Calculated properties

When Li$_2$GeSe$_3$ in Cc, #9 is calculated with r2SCAN, the ΔE$_f$ is -0.92 eV atom⁻¹.